amorphous In-Zn oxide (In:Zn = 2:1), O atom (bonded to 2 In and 2 Zn; 3.85 Å from the defect) at interstitial H (charge +1; as a hydroxyl; nearest metals Zn at 2.4 Å, In at 2.6 Å, In at 2.7 Å, In at 2.7 Å and Zn at 3.0 Å)
functional: r²SCAN
remark: not checked against measurements; a learned potential made the glass; includes a lasting rearrangement of the glass; without the cell's charged background, about 0.2 eV higher per unit of positive charge; with the core hole its sign may differ
initial-state ΔBE(O 1s) vs. the O mean in the defect-free film: -0.26 eV
change in the atom's initial-state O 1s binding energy on introducing the defect: 0.02 eV

amorphous InGaO_x (In/Ga = 1/5), O atom (bonded to 2 In and 2 Ga; 3.36 Å from the defect) at interstitial H (charge -1; as a hydroxyl; nearest metals Ga at 2.6 Å, Ga at 2.6 Å, Ga at 2.7 Å, Ga at 2.8 Å and Ga at 3.0 Å)
functional: r²SCAN
remark: not checked against measurements; a learned potential made the glass; metals trap two of the electrons, and in HSE06 such forms are almost never as stable as charge +1; includes a lasting rearrangement of the glass; without the cell's charged background, about 0.2 eV higher per unit of positive charge; with the core hole its sign may differ
initial-state ΔBE(O 1s) vs. the O mean in the defect-free film: -0.48 eV
change in the atom's initial-state O 1s binding energy on introducing the defect: 0.13 eV

amorphous Ga-Zn oxide (Ga:Zn = 5:1), O atom (bonded to 3 Ga; 2.60 Å from the defect) at interstitial H (charge -1; as a hydroxyl; nearest metals Ga at 2.4 Å, Ga at 2.5 Å, Ga at 2.8 Å, Ga at 3.0 Å and Ga at 3.2 Å)
functional: r²SCAN
remark: not checked against measurements; a learned potential made the glass; metals trap two of the electrons; includes a lasting rearrangement of the glass; without the cell's charged background, about 0.2 eV higher per unit of positive charge; with the core hole its sign may differ
initial-state ΔBE(O 1s) vs. the O mean in the defect-free film: -0.97 eV
change in the atom's initial-state O 1s binding energy on introducing the defect: -0.26 eV

amorphous In2O3 (a-In2O3), O atom (neighbours In at 2.09 Å (which has 5 O), In at 2.15 Å (5 O), In at 2.19 Å (5 O), In at 2.31 Å (6 O)), defect-free, melt-quenched sample 7
functional: r²SCAN
remark: not checked against measurements; a learned potential made the glass
initial-state ΔBE(O 1s) vs. the O mean in the defect-free film: 0.08 eV

amorphous Ga2O3 (a-Ga2O3), O atom (bonded to 3 Ga; 2.92 Å from the defect) at an O vacancy (charge +2; the missing O was bonded to 3 Ga; nearest metals Ga at 1.9 Å, Ga at 2.2 Å, Ga at 2.9 Å, Ga at 3.0 Å and Ga at 3.2 Å)
functional: r²SCAN
remark: not checked against measurements; a learned potential made the glass; includes a lasting rearrangement of the glass; without the cell's charged background, about 0.2 eV higher per unit of positive charge; with the core hole its sign may differ
initial-state ΔBE(O 1s) vs. the O mean in the defect-free film: 0.69 eV
change in the atom's initial-state O 1s binding energy on introducing the defect: 0.26 eV

amorphous InGaO_x (In/Ga = 1/1), O atom (bonded to 1 In and 2 Ga; 3.79 Å from the defect) at interstitial H (charge -1; as H on metal; nearest metals In at 1.8 Å, In at 2.2 Å, In at 2.5 Å, Ga at 3.0 Å and Ga at 3.2 Å)
functional: r²SCAN
remark: not checked against measurements; a learned potential made the glass; usually not the lowest form at this charge; without the cell's charged background, about 0.2 eV higher per unit of positive charge; with the core hole its sign may differ
initial-state ΔBE(O 1s) vs. the O mean in the defect-free film: 0.20 eV
change in the atom's initial-state O 1s binding energy on introducing the defect: -0.16 eV

amorphous In-Ga-Zn-O (In:Ga:Zn = 1:4:1), O atom (bonded to 2 Ga and 1 Zn; 2.94 Å from the defect) at an O vacancy holding one H (charge -1; as H on metal; the missing O was bonded to 1 In, 2 Ga and 1 Zn; nearest metals Zn at 2.1 Å, In at 2.2 Å, Ga at 2.2 Å, Ga at 2.8 Å and Zn at 3.1 Å)
functional: r²SCAN
remark: not checked against measurements; a learned potential made the glass; it may ionize in a larger cell; metals trap two of the electrons, and in HSE06 such forms are almost never as stable as charge +1; without the cell's charged background, about 0.2 eV higher per unit of positive charge; with the core hole its sign may differ
initial-state ΔBE(O 1s) vs. the O mean in the defect-free film: 0.21 eV
change in the atom's initial-state O 1s binding energy on introducing the defect: 0.12 eV

amorphous Ga-Zn oxide (Ga:Zn = 1:2), O atom (bonded to 1 Ga and 3 Zn; 3.16 Å from the defect) at an O vacancy (charge +2; the missing O was bonded to 1 Ga and 2 Zn; nearest metals Zn at 2.3 Å, Zn at 2.6 Å, Ga at 2.9 Å, Zn at 3.1 Å and Zn at 3.1 Å)
functional: r²SCAN
remark: not checked against measurements; a learned potential made the glass; without the cell's charged background, about 0.2 eV higher per unit of positive charge; with the core hole its sign may differ
initial-state ΔBE(O 1s) vs. the O mean in the defect-free film: 0.51 eV
change in the atom's initial-state O 1s binding energy on introducing the defect: 0.07 eV

amorphous In-Ga-Zn-O (In:Ga:Zn = 1:1:4), O atom (of a hydroxyl; neighbours Zn at 2.03 Å (which has 4 O), Zn at 2.12 Å (5 O), In at 2.14 Å (5 O); H at 0.995 Å; 1.0 Å from the defect) at interstitial H (charge +1; as a hydroxyl; nearest metals Zn at 2.4 Å, Zn at 2.4 Å, Zn at 2.4 Å, Zn at 2.6 Å and In at 2.7 Å)
functional: r²SCAN
remark: not checked against measurements; a learned potential made the glass; includes a lasting rearrangement of the glass; without the cell's charged background, about 0.2 eV higher per unit of positive charge; with the core hole its sign may differ
initial-state ΔBE(O 1s) vs. the O mean in the defect-free film: 0.45 eV
change in the atom's initial-state O 1s binding energy on introducing the defect: 0.53 eV

amorphous In-Ga-Zn-O (In:Ga:Zn = 10:1:1), O atom (bonded to 3 In and 1 Ga; 3.34 Å from the defect) at interstitial H (charge +1; as a hydroxyl; nearest metals In at 2.7 Å, In at 2.7 Å, In at 2.7 Å, In at 3.2 Å and In at 3.2 Å)
functional: r²SCAN
remark: not checked against measurements; a learned potential made the glass; the structure isn't a minimum in HSE06; without the cell's charged background, about 0.2 eV higher per unit of positive charge; with the core hole its sign may differ
initial-state ΔBE(O 1s) vs. the O mean in the defect-free film: 0.15 eV
change in the atom's initial-state O 1s binding energy on introducing the defect: 0.10 eV

amorphous In-Ga-Zn-O (In:Ga:Zn = 1:1:2), O atom (neighbours Ga at 1.76 Å (which has 3 O), Zn at 1.97 Å (4 O), Zn at 2.02 Å (5 O); 2.72 Å from the defect) at an O vacancy holding one H (charge +1; as H on metal; the missing O was bonded to 2 Ga and 1 Zn; nearest metals Ga at 1.7 Å, Zn at 2.1 Å, Ga at 2.4 Å, Zn at 3.5 Å and Zn at 3.6 Å)
functional: r²SCAN
remark: not checked against measurements; a learned potential made the glass; without the cell's charged background, about 0.2 eV higher per unit of positive charge; with the core hole its sign may differ
initial-state ΔBE(O 1s) vs. the O mean in the defect-free film: 0.10 eV
change in the atom's initial-state O 1s binding energy on introducing the defect: 0.83 eV

amorphous In-Ga-Zn-O (In:Ga:Zn = 4:1:1), O atom (bonded to 3 In and 1 Zn; 3.55 Å from the defect) at an O vacancy (charge +2; the missing O was bonded to 3 In and 1 Ga; nearest metals Ga at 2.3 Å, In at 2.6 Å, In at 2.6 Å, In at 2.6 Å and Zn at 2.7 Å)
functional: r²SCAN
remark: not checked against measurements; a learned potential made the glass; without the cell's charged background, about 0.2 eV higher per unit of positive charge; with the core hole its sign may differ
initial-state ΔBE(O 1s) vs. the O mean in the defect-free film: 1.00 eV
change in the atom's initial-state O 1s binding energy on introducing the defect: 0.33 eV

amorphous In-Ga-Zn-O (In:Ga:Zn = 2:1:3), O atom (bonded to 1 In, 1 Ga and 1 Zn; to 1 In, 1 Ga and 2 Zn without the defect; 3.43 Å from the defect) at interstitial H (charge +1; as a hydroxyl; nearest metals Zn at 2.4 Å, Zn at 2.5 Å, Zn at 2.6 Å, Ga at 2.9 Å and Zn at 3.2 Å)
functional: r²SCAN
remark: not checked against measurements; a learned potential made the glass; includes a lasting rearrangement of the glass; without the cell's charged background, about 0.2 eV higher per unit of positive charge; with the core hole its sign may differ
initial-state ΔBE(O 1s) vs. the O mean in the defect-free film: -0.34 eV
change in the atom's initial-state O 1s binding energy on introducing the defect: -0.48 eV

amorphous In-Zn oxide (In:Zn = 5:1), O atom (neighbours Zn at 1.90 Å (which has 4 O), In at 2.14 Å (5 O), In at 2.17 Å (6 O), In at 2.48 Å (7 O); 3.91 Å from the defect) at an O vacancy holding one H (charge -1; as H on metal; the missing O was bonded to 3 In; nearest metals In at 1.9 Å, In at 2.0 Å, In at 3.4 Å, In at 3.5 Å and Zn at 3.5 Å)
functional: r²SCAN
remark: not checked against measurements; a learned potential made the glass; it may ionize in a larger cell; metals trap two of the electrons, and in HSE06 such forms are almost never as stable as charge +1; without the cell's charged background, about 0.2 eV higher per unit of positive charge; with the core hole its sign may differ
initial-state ΔBE(O 1s) vs. the O mean in the defect-free film: -0.71 eV
change in the atom's initial-state O 1s binding energy on introducing the defect: -0.99 eV

amorphous Ga-Zn oxide (Ga:Zn = 1:5), O atom (bonded to 1 Ga and 3 Zn; 3.60 Å from the defect) at an O vacancy holding one H (charge -1; as H on metal; the missing O was bonded to 4 Zn; nearest metals Zn at 1.6 Å, Zn at 1.8 Å, Zn at 2.1 Å, Zn at 2.3 Å and Zn at 3.1 Å)
functional: r²SCAN
remark: not checked against measurements; a learned potential made the glass; it may ionize in a larger cell; metals trap two of the electrons, and in HSE06 such forms are almost never as stable as charge +1; without the cell's charged background, about 0.2 eV higher per unit of positive charge; with the core hole its sign may differ
initial-state ΔBE(O 1s) vs. the O mean in the defect-free film: 0.23 eV
change in the atom's initial-state O 1s binding energy on introducing the defect: -0.58 eV

amorphous InGaO_x (In/Ga = 3/1), O atom (bonded to 4 In; to 3 In without the defect; 3.65 Å from the defect) at an O vacancy with one H 3.2 Å away (charge -1; as H on metal; the missing O was bonded to 4 In; the metals nearest to the vacant site are In at 1.8 Å, In at 1.8 Å, In at 2.4 Å, In at 3.8 Å and In at 3.8 Å)
functional: r²SCAN
remark: not checked against measurements; a learned potential made the glass; metals trap two of the electrons, and in HSE06 such forms are almost never as stable as charge +1; without the cell's charged background, about 0.2 eV higher per unit of positive charge; with the core hole its sign may differ
initial-state ΔBE(O 1s) vs. the O mean in the defect-free film: 0.07 eV
change in the atom's initial-state O 1s binding energy on introducing the defect: 0.19 eV